Simulation summary

- In4Ga2Se5S (#156), +1.2% uniaxial strain along [1-100]: HSE06+D3 effective mass of electrons 0.15 m₀
- NaAc2OsSe6 (#225): BEEF-vdW average volume per atom 26.3 A^3/atom
- t-ZrO2, +0.75% shear strain between [100] and [001]: PBEsol effective mass of electrons 0.75 m₀
- Y4SiGeTe2 (#74), Imma order with 46% unlike pairs: r2SCAN energy difference ΔE with respect to the P2/m ordered configuration 3.188 meV atom⁻¹
- V2SiP2S2 (P-6m2): LAK near-Fermi-level density of states (DOS, window half-width ≈ 0.2 eV) 0.432 states/eV per atom
- NiSi (#59), +5.4% shear strain between [010] and [100]: PBEsol+DMFT largest paramagnetic-state d-shell local moment at long times 0.009 μB, largest instantaneous d-shell magnetic moment 0.967 μB, quasiparticle mass renormalisation 1.113
- C4H12Br4FeP (#216), +2% biaxial strain in the (001) plane, other dimensions held: DSH largest local magnetic moment (spin contribution) 4.367 μB
- Fe3CoPd4 (#12): PBEsol average volume per atom 13.1 A^3/atom
- Hf3Zr3Ge2Si (#189): PBEsol average volume per atom 19.2 A^3/atom
- FePtNi14 (#38): HSE06 magnetic moment 0.95 Bohr magnetons per atom
- Ta3Cu5 (#123), +0.8% biaxial strain in the (001) plane: MACE-MPA-0 (machine-learned potential) strain energy 0.919 meV atom⁻¹, mean in-plane normal stress in the tension-positive convention 1.254 GPa
- CdHg3Zn3Te7 (#160): SG4 average volume per atom 31.6 A^3/atom